Q: What does r2SCAN meta-GGA give for Y₄Ni₃Ga [Pmm2, orthorhombic]?
A: The nearest neighbours (Ni–Ni) is 2.54 Å, the nearest neighbours (Ni–Ga) is 2.58 Å and the nearest neighbours (Y–Ni) is 2.80 Å.

Task: estimate the r2SCAN meta-GGA result for Ca₂AuZn₃ [Cm, monoclinic].
Answer: calculated band gap 0.0 eV

Task: estimate the r2SCAN+rVV10 result for C12H21BrO3 [P-1].
Answer: electrons per atom (filled shells, Br 4p) 5.2 and band centre from the valence band top (filled shells, Br 4p) -1.02 eV

Task: estimate the HSE06 hybrid DFT result for La₂Rh₃AgSn₄ [P4̄m2, tetragonal].
Answer: calculated band gap 0.0 eV

Q: What does r2SCAN meta-GGA give for YBi₃O₆ [R3̄, rhombohedral]?
A: The distance to the next valence band is 0.00 eV.

Task: estimate the r2SCAN meta-GGA result for YPt2Zn2 [P21/m].
Answer: interband ε2 (0.5 eV) 90, interband ε2 (0.75 eV) 57, interband ε2 (1 eV) 34, interband ε2 (1.25 eV) 24, interband ε2 (1.5 eV) 17 and interband ε2 (2 eV) 12

Q: What does r2SCAN+U+rVV10 give for K₃Ag₂FeCl₉ [C2/m, monoclinic]?
A: The magnetisation is 0.12 T and the spin polarisation at Fermi level is 95 %.

Q: What does r2SCAN meta-GGA give for LaCu₂SnN [Cmcm, orthorhombic]?
A: The reflectance (450 nm) is 42 %, the reflectance (550 nm) is 45 %, the reflectance (633 nm) is 46 % and the reflectance (650 nm) is 45 %.

Task: estimate the r2SCAN meta-GGA result for CoRh₄Ir₄ [I4/mmm, tetragonal].
Answer: largest spin moment within a sphere 1.96 μB

Q: What does r2SCAN+U+rVV10 shifted to the HSE06 gap give for KMoCl5 [C2/c]?
A: The refractive index at long wavelengths is 1.98, the electronic permittivity is 3.92, the refractive index at 589 nm is 2.13, the birefringence at long wavelengths is 0.186, the birefringence at 589 nm is 0.290 and the onset of direct absorption at 1 per μm is 1.76 eV.

Q: What does r2SCAN+rVV10 give for In₂Bi [Cmcm, orthorhombic]?
A: The permittivity at 633 nm (ε1) is -18 and the permittivity at 633 nm (ε2) is 28.

Task: estimate the r2SCAN meta-GGA result for BaRuInGa₂ [P4/mmm, tetragonal].
Answer: formation energy -0.5 eV per atom

Q: What does r2SCAN meta-GGA give for Ti₃NiIr₂ZnAl₂ [Amm2, orthorhombic]?
A: The mean interband ε2 from 800 to 2500 nm is 31.

Q: What does r2SCAN meta-GGA give for SrMg₃Cu₂ [P6/mmm, hexagonal]?
A: The reflectance (450 nm) is 70 %, the reflectance (550 nm) is 79 %, the reflectance (633 nm) is 78 % and the reflectance (650 nm) is 79 %.

Task: estimate the HSE06 hybrid DFT result for LiAs [P2₁/c, monoclinic].
Answer: calculated band gap 1.0 eV

Q: What does r2SCAN meta-GGA give for Hf6RhSb2 [P-62m]?
A: The field gradient Vzz (Rh) is 18.5 ×10²¹ V/m², the field gradient's asymmetry (Rh) is 0.00, the field gradient Vzz (Sb) is -2.27 ×10²¹ V/m², the field gradient's asymmetry (Sb) is 0.00, the quadrupole coupling size (Sb) is 29.8 MHz and the highest NQR line (Sb) is 8.94 MHz.